Calculated properties

crystal	space group	system	functional	remark	result
unsupported 6-cation-layer (100) slab cleaved from ferroelectric o-HfO2 (Pca21)	-	polar c axis, coverage of 3 H2O per 25 Å² on each face	r2SCAN+rVV10	not checked against measurements; some molecules are loosely bound and turn easily; sensitive to the arrangement of H	CN_eff (cation layer 1 from the higher-E_vac side) 6.8; CN_eff (cation layer 2 from the higher-E_vac side) 6.8; CN_eff (cation layer 3 from the higher-E_vac side) 6.8; CN_eff (cation layer 4 from the higher-E_vac side) 6.8; CN_eff (cation layer 5 from the higher-E_vac side) 6.8; CN_eff (cation layer 6 from the higher-E_vac side) 6.8
β-Si3N4	P63/m	substitutional As impurity at the Si site (As_{Si})	HSE06	this charge state isn't settled	d_NN(As–N) at q = -5 1.99 Å; off-center distance of the As dopant, charge state -5 2.39 Å
Pca2₁ Hf0.5Zr0.5O2 with Lu on 3.12% and Ta on 3.12% of the cation sites	-	zero stress, one Hf15Zr15LuTaO64 SQS supercell, coherent switching path through the t-phase	PBEsol	the same calculation in r2SCAN+rVV10 missed its lab check; real films switch at far lower fields	E_c (intrinsic, max. path slope, forward) 13.8 MV/cm; intrinsic coercive field for backward switching, from the steepest slope of the energy path 13.8 MV/cm
[Al(HCO3)(OH)(H2O)4]+ in aqueous media	-	octahedral, singlet, ligand bound by 1 O, protonated at O; ligand, in any protonation state: carbonate	ωB97M-V/SMD//B3LYP-D4 with no outer waters	-	Al-O(ligand) bond order (Wiberg) 0.42; Al–OH Wiberg bond index 0.59; minimum Al–water Wiberg bond order 0.33; max. WBI(Al–OH2) 0.35
bare Si(100), with buckled dimers (p(2×2))	-	band of the Hf-Cl stretch of Cl bonded to Hf (the higher in wavenumber of 2 such; one mode per cell) at the reacting site after the step HfCl4 → HfCl3* + Cl*, 1.2 nm² cell	r2SCAN+rVV10	not checked against measurements; this method's intensities are noisy on Si and Ge, and weak ones by twofold or more; the product may have lower forms	IR band intensity per simulation cell (electric field along the surface normal) 19 km/mol
reaction CH3NCH2* → CH3NCH* + H* on Si-terminated ZrSi2(021) (axes c < a < b)	-	-	optB88-vdW//rev-vdW-DF2	the same calculation in rev-vdW-DF2 missed its lab check	reaction barrier measured from the adsorbed reactant 0.82 eV; apparent activation energy relative to the gas-phase reactant -0.95 eV
amorphous mixed oxide of indium, gallium and zinc in the atomic proportions 1:1:4	-	O atom (bonded to 2 Ga and 1 Zn at 1.85 to 2.01 Å), quenched structure 1, no defects	LAK on r2SCAN geometries	such values missed their lab check; a learned potential made the glass	¹⁷O C_Q 4.00 MHz
NbN	P-6m2	Si diffusing interstitially	r²SCAN	-	Bader charge of Si in the lowest-energy configuration 1.49 e; magnetic moment of Si in the lowest-energy state 0.0 Bohr magnetons; ΔV_rel (ground state) 14.9 Å3; shortest Si-N distance in the lowest-energy state 1.77 Å
CuAu-ordered GaAlAs2	P-4m2	interstitial Mo, an ordered alloy	DD-RSH-CAM	-	d_NN(Mo–Al) at q = +2 2.64 Å; d_NN(Mo–Ga) at q = +1 2.61 Å; d_NN(Mo–Ga) at q = 0 2.54 Å
gas-phase reaction Si(CF3)(NMe2)3 → Si(NMe2)3 + CF3	-	-	PBE0-D3(BJ)	-	bond dissociation enthalpy (BDE) at 298 K 362.8 kJ mol⁻¹; reaction entropy at 298 K and 1 bar 190 J/(mol K)
aqueous cleavage of the Ga-O bond of Ga(OH)2(H2O)-OSn(OH)3 (a cluster model of an oxide of In, Ga, Zn or Sn, such as IGZO or ITO) by HF with H3O⁺	-	extra explicit H2O: 3, etchant: 1 mol/L, preassociated, pathway: metal binds incoming ligand first	r2SCAN-D4/SMD//B3LYP-D4	this method missed its lab check; the change with temperature is unreliable; the metal has fewer neighbors than in many solids, so may react far more easily than its film; the metal may hold too few waters; ωB97M-V's barriers on metals are below measured ones; forms with a further bridge, which can be much lower, were left out	log10(k_Eyring/s⁻¹) per bond at 80 °C with 1 mol/L pre-associated etchant 8.5
gas-phase dissociation PGMEA⁺ (rearranged) → CH3CHOC(O)CH3⁺ + CH2OMe	-	parent molecule: 1-methoxy-2-propyl acetate	ωB97M-V//ωB97X-D3(BJ)	not checked against measurements	reaction energy for dissociation at 0 K 1.83 eV
fluorine substituting for oxygen in amorphous indium gallium oxide with In:Ga = 1:1	-	n-type limit (E_F at the CBM), references ½F2 and ½O2	HSE06	a learned potential made the glass; not checked against measurements; some sites trap no further electrons; some of its traps are shallow in r2SCAN, and may ionise in a larger cell	σ(E_f) over sites, q = -1 0.58 eV
GaAs	F-43m	ordered alloy with Cd on 1 of 8 Ga sites, neutral Ga7CdAs8 supercell, space group F-43m, uniaxial tension along [111], all other stress components relaxed	PBEsol	-	true tensile stress σ at ε = 15% 11.6 GPa; true tensile stress σ at ε = 16.2% 11.6 GPa; true tensile stress σ at ε = 16.6% 11.6 GPa; true tensile stress σ at ε = 16.9% 11.5 GPa; true tensile stress σ at ε = 17.2% 11.4 GPa; true tensile stress σ at ε = 17.5% 11.1 GPa
amorphous mixed oxide of indium, gallium and zinc in the atomic proportions 3:1:2	-	O atom (bonded to 1 In, 1 Ga and 2 Zn; 3.58 Å from the defect) at interstitial H (charge -1; as H on metal; nearest metals In at 1.7 Å, Ga at 1.9 Å, Zn at 2.9 Å, Ga at 3.0 Å and Ga at 3.2 Å)	LAK on r2SCAN geometries	such values missed their lab check; a learned potential made the glass; usually not the lowest form at this charge	¹⁷O C_Q -2.93 MHz
gaseous Bi(nPr)Cl2	-	-	PBE0-D3(BJ)	-	central-atom-to-ligand Bi-C distance 2.249 Å; central-atom-to-ligand Bi-Cl distance 2.444 Å; IAO partial charge of the central Bi atom 0.99 e; Bader partial charge on the Bi centre 1.33 e
Y adatom on a freestanding h-BN monolayer	-	-	r2SCAN+rVV10	the electrons may not be bound; such values missed their lab check	ε(0/1−) − E_v 4.81 eV; vacuum-aligned ε(0/-1) -1.23 eV
reaction TiBr4* + SiCl3* → TiBr3* + SiBrCl3* on Si-terminated C49-TiSi2(021) (axes a < c < b)	-	-	r2SCAN+rVV10//rev-vdW-DF2	the same calculation in rev-vdW-DF2 missed its lab check; the path may rise further; only an estimate, as no saddle converged; further bonds break past the saddle; the top lies below the separated reactants or products	E_a relative to separately adsorbed reactants -0.05 eV
amorphous Al2O3 with 7.2 F atoms/nm²	-	F atom (bonded to Al of the surface; one of 2 alike) of reacted NF3 (split into NO (with O from the slab, with no bond to the surface) and 3 × F (on Al)), adsorption density 0.90 nm⁻²	r2SCAN on r2SCAN+rVV10 geometries	one small patch, and a learned potential made the glass; the surface is metastable, as it has a lower form; other products may be lower	Bader atomic charge q(F) in the electronic ground state -0.76 e; full span of initial-state F 1s XPS shifts within the set of like atoms (highest − lowest) 0.15 eV
cadmoselite (CdSe)	-	Ni interstitial defect (Ni_{i})	r2SCAN+rVV10 with HSE06 band edges	a lower state may be missing; a further charge may be stable	lowest thermodynamically stable charge state 0.00 e
gas-phase CoCl2(C2H4) fragmenting into CoCl(C2H4) and atomic chlorine	-	-	ωB97M-V//ωB97X-D3(BJ)	not checked against measurements	bond cleavage energy at 0 K 3.02 eV
gas-phase dissociative ionization e⁻ + SeMe(vinyl) → Se(vinyl) + CH3⁺ + 2 e⁻	-	-	ωB97M-V//ωB97X-D3(BJ)	not checked against measurements	thermodynamic energy threshold E_thr at 0 K 12.31 eV
tetragonal (P42/nmc) Hf0.5Zr0.5O2 with Ge on 3.12% of the cation sites and uncompensated vacancies on 1.56% of the O sites	-	stress-free, one quasi-random Zr16Hf15GeO63 cell	PBEsol	the same calculation in r2SCAN+rVV10 missed its lab check; the tetragonal cell is distorted, and is tetragonal only on average	relative energy (polar Pca2_1 phase = 0) 26.3 meV per formula unit
one added water molecule (whole or as two hydroxyls) in amorphous In-Ga-Zn oxide (In:Ga:Zn = 3:1:1)	-	mean over sites beside voids, Fermi level at the conduction band minimum, against water vapour	HISS	a learned potential made the glass; not checked against measurements, and a related check on crystals missed; without dispersion	formation energy (charge 0, as two hydroxyls) -1.12 eV; formation energy (charge 0, as a whole molecule) -0.50 eV